Calculated properties

Within r2SCAN, TiAuAl (F-43m) is found to have a mass per unit volume of 8.09 g/cm3, an E_compound − E_competing phases of 44 meV per atom and a cohesive energy of 4.40 eV atom⁻¹.
Within r2SCAN+rVV10, CrOF (I4/m) is found to have an E_f of -2.66 eV atom⁻¹.
rosiaite-type calcium metaantimonate was studied in r2SCAN, where its magnetic moment per atom equals 0.00 μ_B/atom.
Cs7Sr17I39 (P1) was studied in r2SCAN+rVV10, where its atomic volume equals 41.9 Å³/atom.
Within r2SCAN, GaAlTe2 (Pna21) is found to have a mass per unit volume of 4.43 g/cm3, an E_compound − E_competing phases of 156 meV per atom and a cohesive energy of 3.05 eV atom⁻¹.
perovskite caesium calcium fluoride was studied in PBE, where its magnetic moment per atom equals 0.00 μ_B/atom.
Pb(PF6)F (P-1) was studied in LDA, where its E_f equals -2.81 eV atom⁻¹.
Within r2SCAN, K7Gd4Cu4Mo8O40 (P1) is found to have a mass per unit volume of 4.32 g/cm3 and a N(EF) of 0.12 per eV per atom.
Ac2TiO2N2 (I4/mmm) was studied in r2SCANh, where its E_f equals -2.54 eV atom⁻¹.
Cs2Cd7Te8 (C222) was studied in r2SCAN+rVV10, where its E_f equals -0.61 eV atom⁻¹.
Within HSEsol, Cs2SiSe3 (C2/m) is found to have a magnetic moment per atom of 0.00 μ_B/atom.
VOF (Pmn21) was studied in r2SCAN+U, where its atomic volume equals 11.0 Å³/atom.
Within r2SCAN, Ni6AlTe2 (I4mm) is found to have a mass per unit volume of 8.17 g/cm3, an E_compound − E_competing phases of 52 meV per atom, a cohesive energy of 4.26 eV atom⁻¹ and a N(EF) of 0.52 per eV per atom.
MgZr3I6 (R-3) was studied in r2SCAN+D3, where its magnetic moment per atom equals 0.00 μ_B/atom.
Within PBE, Li4BeO3 (P-1) is found to have an atomic volume of 8.2 Å³/atom.
Within r2SCANh, zincblende zinc monoselenide is found to have an E_f of -0.91 eV atom⁻¹. As measured, ZnSe (F-43m) has a formation enthalpy of -163 kJ/mol, or -0.845 eV/atom (stilleite).
Pd3Ag2HgTe2 (Pmma) was studied in PBEsol, at 300 K with vibrations, where its V(300 K) from PBEsol including phonons equals 19.20 Å³/atom.
Within r2SCAN, LiNi12B6 (R-3m) is found to have an E_f of -0.26 eV atom⁻¹.
Within HSE06, Na2(N3)F (R-3m) is found to have a calculated smallest direct band-gap energy Eg,dir of 5.76 eV.
Within HSE06, lithium manganese dioxide (P21/c) is found to have a calculated band-gap energy of 3.15 eV.
EuO(OH) (Pmn21) was studied in r2SCAN, where its mass per unit volume equals 6.60 g/cm3, its E_compound − E_competing phases equals 27 meV per atom and its cohesive energy equals 4.92 eV atom⁻¹.
Within HSE06, BaPtH6 (R-3m) is found to have a calculated band-gap energy of 3.88 eV.
Within r2SCAN+D4, GaSe2S4Cl3 (P-1) is found to have a mass per unit volume of 2.77 g/cm3 and an E_compound − E_competing phases of 27 meV per atom.
Within PBE, AcTaO4 (I41/a) is found to have a calculated band-gap energy of 4.90 eV.